{"compound": "low-density non-crystalline InGaZnO4 (mass density 4.75 g/cm³)", "system": "O atom (neighbours Ga at 1.86 Å (which has 4 O), In at 2.13 Å (5 O), In at 2.24 Å (5 O), In at 2.25 Å (5 O); 2.49 Å from the defect) at an O vacancy holding two H (charge 0; as two H on metals; the missing O was bonded to 2 In and 1 Ga; nearest metals Ga at 1.7 Å, In at 2.0 Å, In at 2.4 Å, Ga at 3.3 Å and Zn at 3.8 Å)", "method": "r²SCAN", "remark": "not checked against measurements; a learned potential made the glass; with the core hole its sign may differ", "initial-state ΔBE(O 1s) vs. the O mean in the defect-free film [eV]": 0.18, "defect-induced initial-state shift in the O 1s binding energy of the same atom [eV]": -0.73}
{"compound": "amorphous SiO2 dried to 1.4 free OH per nm², with strained Si atoms exposed", "system": "GeH4 adsorbed, surface cell area 1.45 nm²", "method": "ωB97M-V//r²SCAN+rVV10", "remark": "not checked against measurements; one patch of a glass that a learned potential made; the slab has a lower form", "molecular adsorption energy (negative if bound) [eV]": -0.35}